Compound	Space group	System	Functional	Result	expt.
monoclinic YSb₃Se₆	P2₁/m	-	G0W0 with spin-orbit coupling	calculated bandgap energy 1.07 eV	-
rhombohedral CrSiSe₃	R-3	-	r2SCAN+rVV10	interlayer sliding barrier 1.18 meV/Å^2; sliding energy barrier (higher value if there are two interlayer gaps) 1.18 meV/Å^2	-
tetragonal LiSiBO₄(100) surface	I-4	-	r2SCAN+rVV10	surface energy per unit area 1.39 J/m^2	-
wurtzite zinc monoxide	P6₃mc	-	r2SCAN+U	net magnetic moment μ 0.00 μB per atom	ZnO (P63mc): saturation moment per atom 0.0045 μB (298 K, defect-induced, 480 nm sputtered oxygen-tuned film; thicker films diamagnetic, SQUID magnetometry)
monoclinic HfZr₅N₄	C2/m	-	r²SCAN	average volume per atom 14.5 A^3/atom	-
monoclinic Cs₂WF₇	C2/c	-	r2SCAN+U	ΔHf -3.00 eV per atom	-
orthorhombic GeSeS	I2₁2₁2₁	-	r2SCAN+rVV10	net magnetic moment μ 0.00 μB per atom	-
orthorhombic Sc₄PSe₃	Cmmm	-	r²SCAN	net magnetic moment μ 0.00 μB per atom	-
HgMoO4	I41/a	-	HSE	net magnetic moment μ 0.00 μB per atom	-
orthorhombic MoPt(001) surface	Pmma	-	r²SCAN	O adsorption energy (r2SCAN) -0.70 eV; adsorption energy of OH calculated with the r²SCAN functional -0.65 eV; r²SCAN adsorption energy difference ΔE_O − ΔE_OH -0.06 eV	-
Sr2Ta5O9	P4/mmm	(201) surface	r²SCAN	surface energy per unit area 1.52 J/m^2	-
orthorhombic CdZn₄Se₄S	Imm2	neutral v_{Zn}, Zn-rich conditions	r2SCAN+rVV10	formation enthalpy 3.78 eV	-
Li2In	Cmcm	-	r²SCAN	ΔHf -0.36 eV per atom	-
tetragonal SrRhPtSn₂	P4/nmm	-	r²SCAN	bulk modulus 100 GPa	-
monoclinic Co₂PS₃(100) surface	P2₁	slab: large	r²SCAN	adsorption energy of H₂O calculated with the r²SCAN functional -0.68 eV; adsorption energy of NH₃ calculated with the r²SCAN functional -1.18 eV; H₂O adsorption energy minus NH₃ adsorption energy with the r2SCAN meta-GGA functional 0.499 eV	-
monoclinic Bi₄MgO₉	P2/c	-	r²SCAN	net magnetic moment μ 0.00 μB per atom	-